First-principles data

- one magnesium atom incorporated on the molybdenum sublattice of tetragonal MoSi<sub>2</sub> at 5.0 Å below the silicon-terminated (112) face: rev-vdW-DF2 z(Mg) − z(top atoms of clean surface) -5.00 angstrom, displacement Δr of Mg from its nominal lattice site 0.04 angstrom, Mg–Si nearest-neighbour distance 2.65 angstrom, Mg–Mo nearest-neighbour distance 3.17 angstrom, net Bader charge of Mg 1.53 e, maximum host-atom displacement 0.19 angstrom
- interfacial F in the Ir(111)/Ta-TaN(0001) coincidence interface (Ta-terminated TaN, WC structure type), most stable interstitial site, one solute atom per 1.02 nm², matched at 16:13 surface cells, rotated by 13.9°, TaN strained by 2.7% and 2.7%: DFT (r2SCAN) (remark: not checked against measurements; an idealized interface, with no sites tried inside the TaN) segregation energy ΔE<sub>seg</sub> from a bulk Ir substitutional site (negative if bound) -4.25 eV
- isolated slab with 6 metal-atom layers built from bulk P21/c HfO<sub>2</sub> in the (001) orientation, 2×1 cell, bare, doped with 2 La for Hf and 1 O vacancy per 53 Å² cell, dopants in the second cation layer: LDA on r2SCAN+rVV10 geometries (remark: not checked against measurements) ΔE<sub>sol</sub>(La) (hex. La<sub>2</sub>O<sub>3</sub> in, monoclinic HfO<sub>2</sub> out) 0.497 eV per La, change in vacuum-level offset upon doping (face nearer the dopants minus far face) -1.02 eV
- α-alumina [R-3c, No. 167], Si<sub>Al</sub> center, charge -1, no free-carrier scattering, averaged over directions: PBEsol (partly with r2SCAN force constants) + T-matrix and Boltzmann transport (remark: the same calculation in r2SCAN missed its lab check on dopants that give free carriers; the defect's scattering is probably a little low; rough, as a distortion around the defect is nearly unstable) defect concentration at which κ<sub>latt</sub>(300 K) is 10% below its defect-free value 1.2e+19 per cm³, defect concentration at which κ<sub>latt</sub>(300 K) is 50% below its defect-free value 2.1e+20 per cm³
- AlFI<sub>2</sub>(a) → AlFI(a) + I(a) on CoAl(110)-Al/Co: RPBE//rev-vdW-DF2 (remark: this method puts whole depositions too far uphill; an adsorbate has partly split; a bond is so stretched that an adsorbate may be little more than its pieces) ΔE of reaction with adsorbates at infinite separation -0.49 eV
- O_ad on acac/Rh(111) with an acac areal density of 1.9 nm⁻², 1.57 nm² cell, acac: acetylacetonate: rev-vdW-DF2 shortest O-Rh distance (adsorbate O, surface Rh) 1.98 angstrom
- gaseous BiF, name: bismuth monofluoride: B2GP-PLYP-D3(BJ)//ωB97X-D3(BJ) (remark: not checked against measurements) IE_v 8.35 eV, adiabatic IE 8.34 eV, E(neutral) − E(anion) with both at the neutral equilibrium geometry 1.21 eV, adiabatic electron affinity E<sub>ea</sub> 1.36 eV, vertical detachment energy of the anion 1.36 eV
- bare Ru(0001), reaction Ru(cymene)(chd) → C16H21Ru* + H* (by C-H scission; Ru(cymene)(chd) = (1,3-cyclohexadiene)(p-cymene)ruthenium) at a full inhibitor layer of aniline (bound by aniline → C6H6N* + ½ H2; 1.9 per nm²), 1.57 nm² cell, gas at 10 Pa: transition-state theory on optB88-vdW//r2SCAN+rVV10 (remark: not checked against measurements; assumes that the H is carried off; with estimated vibrations) lg(r<sub>net</sub> / s⁻¹) per site, competing pathways excluded, T = 150 °C 2.8, lg(r<sub>net</sub> / s⁻¹) per site, competing pathways excluded, T = 250 °C 1.8, lg(r<sub>net</sub> / s⁻¹) per site, competing pathways excluded, T = 350 °C 1.1
- H atom loss from gaseous BH<sub>3</sub>(PH<sub>3</sub>) to form BH<sub>2</sub>(PH<sub>3</sub>): PBE0-D3(BJ)//ωB97X-D3(BJ) (remark: not checked against measurements) ΔE<sub>diss</sub>(0 K) 3.75 eV
- otherwise H-passivated Si(110) surface, reaction SiH2Cl* → SiH* + HCl(g) (elimination from an adsorbed fragment; the group's Cl leaves with one of its own H atoms) at two bonded surface atoms (Si-SiH2Cl and Si-H), 1.25 nm² cell: ωB97M-V//r2SCAN+rVV10 (remark: not checked against measurements) reaction energy with products at infinite separation 3.06 eV, reaction energy ΔE before by-product desorption, products adsorbed 2.96 eV, energy cost of desorbing the gaseous product from the surface 0.10 eV
- (0001) surface of graphite, one impact of a neutral 14 eV Ar atom, incident at 45° from the normal, on a line that passes 1.90 Å from C at the top and 0.92 Å from C at the top, slab at 0 K, at the moment of the greatest force on the projectile: PBEsol on r2SCAN geometries (remark: not checked against measurements; one trajectory, not a mean) system potential energy measured from that of the unperturbed target and the free projectile 4.24 eV
- clean Ir(111) surface, O atom (in C4O4W; bonded to C; one of 4 alike) of the adsorbed product of the step W(CO)5* → W(CO)4* + CO* (earlier: W(CO)6 dissociates at its bond to CO), coverage 0.98 per nm²: RPBE ΔSCF on r2SCAN+rVV10 geometries (remark: its lab check passed, but had no case like this; the product may have lower forms) binding energy of the O 1s photoemission line (zero at the Fermi level, calibrated using one measured line) 531.71 eV
- glassy InGaZnO<sub>4</sub>, Zn atom (bonded to 5 O; to 4 O without the defect; 2.65 Å from the defect) at interstitial H (charge -1; as a hydroxyl; nearest metals Zn at 2.1 Å, Ga at 2.4 Å, In at 2.5 Å, Zn at 2.6 Å and Zn at 2.7 Å): DFT (r2SCAN) (remark: such values missed their lab check; a learned potential made the glass; metals trap two of the electrons, and in HSE06 such forms are almost never as stable as charge +1; includes a lasting rearrangement of the glass) nuclear quadrupole coupling constant C_Q of ⁶⁷Zn -15.4 MHz, electric field gradient asymmetry parameter 0.60
- oxygen vacancy (V_O) in amorphous indium gallium zinc oxide with In:Ga:Zn = 1:2:1, 171-atom sample no. 3, Fermi level at the conduction band minimum, against ½O2: HSE06 (relaxed in HSE06) (remark: a learned potential made the glass; not checked against measurements; corrected for the glass's own relaxation) defect formation energy at the lowest-energy site, q = +2 2.58 eV
- *PH<sub>2</sub> → *PH + *H over Mo(110): optB88-vdW//rev-vdW-DF2 (remark: the same calculation in rev-vdW-DF2 missed its lab check) activation energy from the adsorbed reactant 0.02 eV
- dissociative electron capture by gaseous TeHF to give TeF + H⁻: CCSD(T)//ωB97X-D3(BJ) (remark: not checked against measurements) E<sub>th</sub> (thermochemical, 0 K) 1.91 eV
- amorphous indium gallium zinc oxide (In:Ga:Zn = 3:1:1 in atomic ratio) with interstitial oxygen, at a site where it rests at charge 0 as a peroxide ion, with O bonded to Ga at 1.89 Å, In at 2.23 Å, and O bonded to Zn at 2.03 Å, In at 2.24 Å: HISS (remark: a learned potential made the glass; not checked against measurements, and a related check on crystals missed; one site in one model) charge-state transition level (-2/0) under the CBM 0.74 eV, charge-state transition level (-2/0) referenced to the VBM 2.48 eV
- amorphous HfSiO4, reaction Hf-O + H2O → Hf-OH + H-O of one molecule with one Hf-O bond, at one 2.1 Å bond picked for a low transition state, with the attacked Hf bonded to 5 O, and the leaving O to 3 Hf at angles of 97° and 108° to the bond: r2SCAN+rVV10 (remark: this method missed its lab check on reaction energies; a learned potential made the glass; the search is unsure in glasses with a metal; the attacked bond doesn't fully break) energy change on reaction, starting from the free gas and the gas-free glass (negative when favoured) -0.88 eV
- the aqueous cleavage of the Si-N bond of Si(NH2)3-N(CH3)SiH3 (a cluster model of SiCN) by water, 3 further explicit waters, in pure water, associative path: LC-ωPBE-D3(BJ)/SMD//B3LYP-D4 (remark: this method missed its lab check) ΔG(separated reactants → reactant complex) at 25 °C 5.9 kJ mol⁻¹, relative Gibbs energy of TS1 (Si-O formation, 25 °C, separated reactants taken as zero) 80.6 kJ mol⁻¹, Gibbs free energy of the first intermediate (adduct) relative to the separated reactants at 25 °C -1.5 kJ mol⁻¹, G(TS2) − G(separated reactants) for H transfer at 25 °C 19.7 kJ mol⁻¹, ΔG(IM2) relative to isolated reactants (adduct, T = 25 °C) 13.7 kJ mol⁻¹, free energy of the third activated complex (H transfer) relative to the sum of the individual reactant free energies at 25 °C 50.5 kJ mol⁻¹
- the second transition state in the aqueous cleavage of the Al-O bond of [Al(OH)3-OSi(OH)3]⁻ (a cluster model of a silicate of Al) by HCl, 3 further explicit waters, etchant at 1 mol/L, its parts already together, a path on which the metal first binds the new group; at this point: Al-O breaks: ωB97M-V/SMD//B3LYP-D4 Wiberg bond order (WBO) of the aluminum–oxygen bond to the leaving group 0.13, partial charge on the central Al from IAO population analysis 1.36 e, intrinsic atomic orbital (IAO) charge of the departing oxygen -0.89 e
- amorphous Ga-Zn oxide (Ga:Zn = 2:1), O atom (neighbours Ga at 1.85 Å (which has 3 O), Ga at 1.97 Å (5 O), Zn at 2.06 Å (4 O), Ga at 2.17 Å (5 O); 3.34 Å from the defect) at an O vacancy (charge +1; the missing O was bonded to 2 Ga and 2 Zn; nearest metals Ga at 1.8 Å, Zn at 2.1 Å, Ga at 2.4 Å, Zn at 2.5 Å and Ga at 3.4 Å): HSE06 on r2SCAN geometries (remark: a learned potential made the glass; this form is never the stable one in HSE06) s-projected atomic spin population (PAW sphere) 0.006 electrons, p component of the local spin magnetization in the PAW sphere 0.048 electrons
- gaseous RhCp(OH2)⁻, quartet, in loosely held pieces, anion of: aqua(cyclopentadienyl)rhodium: ωB97X-D3(BJ) Hirshfeld charge of the rhodium atom -0.29 e, unpaired spin population on rhodium from Hirshfeld analysis 2.52
- clean W(110) surface, reaction Hf(NEtMe)4 → Hf(NEtMe)3* + NEtMe* (Hf(NEtMe)4 = tetrakis(ethylmethylamido)hafnium) at a full inhibitor layer of butanal (bound by butanal → C4H7O* + ½ H2; 4.0 per nm²), 1.48 nm² cell, gas at 10 Pa: transition-state theory on optB88-vdW//r2SCAN+rVV10 (remark: not checked against measurements; from a constrained structure, not a true saddle; the inhibitors move aside, over an unknown barrier; with estimated vibrations) log10 of the forward rate constant from the adsorbed state (s⁻¹) at 250 °C -30.6
- polar orthorhombic (Pca21) HfO2 with Gd on 12.5% of the cation sites and compensating vacancies on 3.12% of the O sites, stress-free, one quasi-random Hf28Gd4O62 cell: DFT (PBEsol) (remark: not checked against measurements) cell parameter a 5.250 angstrom, cell length b 5.063 angstrom, c lattice parameter 5.114 angstrom
- calcium-doped ZrO<sub>2</sub> in the polar Pca2_1 phase, Ca on 3.12% of cation sites with compensating V_O on 1.56% of O sites, clamped to the polar phase's (111) plane at +2% biaxial strain, in its own lowest orientation, one quasi-random Zr31CaO63 cell: HSE06 on r2SCAN+rVV10 geometries (remark: not checked against measurements) calculated E<sub>gap</sub> (counting any defect levels) 5.02 eV
- bare TiN(100), ordered monolayer of the thiol C6H6S (R-SH → RS* + ½ H2, R = phenyl), 3.74 molecules per nm², 1 per cell: rev-vdW-DF2 (remark: not checked against measurements) monolayer formation energy per molecule from the uncoated substrate and the vapor (negative values favorable) -1.57 eV, areal reaction energy ΔE/A (uncoated surface and gas as reference, ΔE < 0 favorable) -5.9 eV/nm², bare-surface work function Φ<sub>0</sub> 3.20 eV
- pseudomorphic niobium on platinum (100): r2SCAN+rVV10 (remark: this method missed its lab check on wetting) formation energy per atom of monolayer 1 relative to the unstrained bulk metal (negative = wetting) -0.48 eV, change in surface energy on adding the first monolayer, relative to the bulk metal -0.99 J/m², average energy per atom to desorb the whole first monolayer as free atoms 7.24 eV
- wet-etch reaction in which HF in water breaks the Si-Si bond of silicon modeled as a SiF<sub>3</sub>-SiH<sub>3</sub> cluster, 3 further explicit waters, etchant at 1 mol/L, associative path: PBE0-D3(BJ)/SMD//B3LYP-D4 (remark: this method missed its lab check; a lower path may exist) ΔG‡(25 °C, largest rise from reactants or any earlier minimum) 106.4 kJ mol⁻¹, log10 of the Eyring rate constant per bond (s⁻¹) at 25 °C and 1 M etchant -5.8
- the reaction AlHCl* → AlCl* + H* on Al-terminated γ-TiAl(110): rev-vdW-DF2 (remark: this method puts whole depositions too far uphill) ΔE of reaction with adsorbates at infinite separation -0.51 eV
- Ga-doped monoclinic Hf<sub>0.5</sub>Zr<sub>0.5</sub>O<sub>2</sub> (P21/c) with Ga on 12.5% of cation sites and charge-compensating vacancies on 3.12% of O sites, clamped to the polar phase's (001) plane at -2% biaxial strain, in its own lowest orientation, one quasi-random Hf14Zr14Ga4O62 cell: r2SCAN+rVV10 cell volume normalized per cation site 33.46 Å^3, (σ<sub>xx</sub> + σ<sub>yy</sub>)/2 with z along the plane normal, tensile positive -6.8 GPa
- anatase polymorph of TiO<sub>2</sub> with 1 Gd and 1 Ta incorporated substitutionally at Ti sites for every 8 formula units, lowest arrangement found, stress-free, space group P1, the ideal anatase cell's axes a ≤ b, single domain at 0 K and fixed strain: DFT (PBEsol) (remark: the same calculation in r2SCAN+rVV10 missed its lab check; seems to include a switch that may be irreversible; the cell is polar, so this may be a frozen ferroelectric's response) secant permittivity along b between ±1 MV/cm 105, induced dipole moment per unit volume along b at 1 MV/cm (dielectrically stiffer sense) 4.61 μC/cm², energy storage density at 1 MV/cm along b, in the stiffer direction 2.26 J/cm³, P(1 MV/cm) − P(0) along the softer sense of b 13.86 μC/cm², ESD at 1 MV/cm along b (softer bias polarity) 2.50 J/cm³
- OH-terminated amorphous HfO<sub>2</sub> (6.7 OH nm⁻²), reaction O-H* + HfCpCl3 → O-HfCl3* + CpH (HfCpCl3 = trichloro(cyclopentadienyl)hafnium) at a full inhibitor layer of (dimethylamino)trimethylsilane (bound by SiMe3(NMe2) + H* → SiC3H9* + C2H7N; 2.5 per nm²), less one molecule per cell,, 1.19 nm² cell, gas at 10 Pa: transition-state theory on r2SCAN+rVV10 (remark: not checked against measurements; one patch of a glass that a learned potential made; with estimated vibrations) lg(r<sub>net</sub> / s⁻¹) per site, competing pathways excluded, T = 150 °C -1.8, lg(r<sub>net</sub> / s⁻¹) per site, competing pathways excluded, T = 250 °C -1.9, lg(r<sub>net</sub> / s⁻¹) per site, competing pathways excluded, T = 350 °C -2.0